{"formula": "Fe₃CoNi", "sg": "#160", "xc": "EAM (force field)", "remark": "not the ground state; without LO-TO splitting", "ω_max(Γ) [cm^-1]": 279}
{"formula": "AuAsTe", "sg": "#29", "case": "two-dimensional (2D) nanosheet, 2L", "xc": "optB88-vdW", "E_vac − E_CBM [eV]": 4.27}
{"formula": "HfTaSi", "case": "(100)-oriented film, thickness: approx. 11 Å, indexing: ordered cell, substitution: Nb for outermost Ta", "xc": "DFT (PBEsol)", "electron work function [eV]": 4.09}
{"formula": "In₄GaAs₃Sb₂(010) surface", "sg": "#8", "case": "8.7 Å thick", "xc": "PBEsol+D3(BJ)", "calculated energy band gap [eV]": 0.92}